Computed values

Q: What does PBEsol give for a substitutional Na impurity at the Y site (Na_Y) in zircon-type YVO4 (1 out of 6)?
A: The substitution energy is 10.14 eV.

Q: What does r²SCAN give for Zr substituting for Ca in CaNi3Si2 [P6/mmm] (1 in 6)?
A: The substitution energy is -0.44 eV.

Q: What does r2SCAN+rVV10 give for a substitutional Pb impurity at the As site (Pb_As) in TaAs [I4_1md] (1 out of 18)?
A: The substitution energy is 3.50 eV.

Q: What does r2SCAN+D3(BJ)-ATM give for a substitutional Te impurity at the Sb site (Te_Sb) (site 2 of 5) in BeSb2 [C2/c] (1 out of 32)?
A: The substitution energy is 0.30 eV.

Q: What does MS0 give for Sn substituting for Ga (4-fold site) in YRh2Ga2 [Cmme] (1 in 12) (remark: doubtful: it includes the strain energy of another functional's geometry)?
A: The substitution energy is 0.32 eV.

Q: What does MACE-MPA-0 (machine-learned potential) give for In substituting for Zn in LaAu2Zn2 [I4/mmm] (1 in 10)?
A: The substitution energy is -0.04 eV.

Q: What does mBEEF give for a substitutional Co impurity at the Sc site (Co_Sc) in rock salt ScS (1 out of 16) (remark: doubtful: it includes the strain energy of another functional's geometry)?
A: The substitution energy is 2.08 eV.

Task: estimate the r²SCAN result for a substitutional Sb impurity at the Te site (Sb_Te) (site 3 of 4) in CdHg5S2Te4 [P3m1] (1 out of 12).
Answer: substitution energy 1.03 eV

Q: What does HSE06 give for Sc substituting for Cr in rock-salt CrN [Fm-3m] (1 in 16) (remark: not the ground state)?
A: The substitution energy is -2.90 eV.

Q: What does r²SCAN give for a substitutional As impurity at the Se site (As_Se) (site 1 of 5) in Hf2Pt3Se5Te5 [Cm] (1 out of 10) (remark: doubtful: it includes the strain energy of another functional's geometry)?
A: The substitution energy is 0.14 eV.

Q: What does SG4 give for a substitutional Au impurity at the Y site (Au_Y) in Y2C3N6 [P-1] (1 out of 6)?
A: The substitution energy is 9.25 eV.

Q: What does MACE-MPA-0 (machine-learned potential) give for a substitutional I impurity at the Te site (I_Te) (next to 4 Zn) in Mg2Zn4Se3Te3 [Cm] (1 out of 9)?
A: The substitution energy is 0.16 eV.

Task: estimate the r²SCAN result for a substitutional Zr impurity at the Ti site (Zr_Ti) (site 1 of 2) in Cu2Ti3O8 [C2/m] (1 out of 6) (remark: not the ground state).
Answer: substitution energy -0.28 eV

Task: estimate the PET-OMAD-S (machine-learned potential) result for a substitutional Al impurity at the Si site (Al_Si) (site 3 of 5) in ordered Sn0.1875Si0.3125Ge0.5 [Pm] (1 out of 10).
Answer: substitution energy -0.08 eV

Task: estimate the WC result for a substitutional S impurity at the Te site (S_Te) in PbCdSeTe [R3m] (1 out of 7) (remark: doubtful: it includes the strain energy of another functional's geometry).
Answer: substitution energy -0.31 eV

Q: What does r²SCAN give for a substitutional Ga impurity at the Si site (Ga_Si) in HfPtSi [Pnma] (1 out of 8)?
A: The substitution energy is 0.68 eV.

Q: What does PBEsol give for Pt substituting for Pd in B2 PdAl [Pm-3m] (1 in 16)?
A: The substitution energy is -0.18 eV.

Q: What does LDA give for a substitutional S impurity at the Br site (S_Br) (site 1 of 2) in Sc4BBr3Cl2 [P-1] (1 out of 9) (remark: doubtful: it includes the strain energy of another functional's geometry)?
A: The substitution energy is 0.12 eV.

Task: estimate the r2SCAN+D4 result for a substitutional Al impurity at the B site (Al_B) (3-fold site) in LaB3O6 [C2/c] (1 out of 12).
Answer: substitution energy -0.95 eV

Q: What does vdW-DF-cx give for a substitutional W impurity at the Nb site (W_Nb) in Nb2Pd9Bi [P4/mmm] (1 out of 4) (remark: doubtful: it includes the strain energy of another functional's geometry)?
A: The substitution energy is 1.86 eV.

Task: estimate the PET-OMat-S (machine-learned potential) result for Ag substituting for In in wurtzite InAs [P63mc] (1 in 18).
Answer: substitution energy 1.63 eV

Q: What does HSE06 give for a substitutional Al impurity at the Si site (Al_Si) (site 2 of 4) in SnSi2 [P2/m] (1 out of 16) (remark: doubtful: it includes the strain energy of another functional's geometry)?
A: The substitution energy is 0.08 eV.

Task: estimate the PBEsol result for Cs substituting for K (site 2 of 2) in K4Zr5O12 [P-3m1] (1 in 8).
Answer: substitution energy 0.55 eV

Q: What does HSE06 give for a substitutional Se impurity at the Sb site (Se_Sb) in ordered ZnSnP1.5Sb0.5 [C2] (1 out of 4)?
A: The substitution energy is 0.00 eV.